Q: What does r2SCAN+rVV10 give for SiSe in #62?
A: The net magnetization is 0.00 Bohr magnetons per atom.